Computed values

- As4 Cd1 Ga4 S1(11-20) surface in R3m, 4.0 Å thin film: r2SCAN E_surf 0.52 J m⁻²
- Al1 Co1 Ru1 Ta1(110) surface in P4mm, 4.4 Å thin film: PBE E_surf 1.98 J m⁻²